Simulation summary

PBE run on trigonal Al5GaN6 (P31m, #157), +1% biaxial strain in the (11-20) plane finished: static dielectric constant ε_0 = 9
PBEsol run on tetragonal Zr5C2N3 (I4/mmm, #139) finished: calculated E_gap = 0.0 eV
GFN1-xTB (tight binding) run on trigonal ordered Si0.5Ge0.25Sn0.25 (P3m1, #156) finished: cell volume per atom = 25 Å^3/atom
PBE+D3(BJ) run on rhombohedral zinc silicon nitride (R3m, #160), at 6 GPa finished: cell volume per atom = 10 Å^3/atom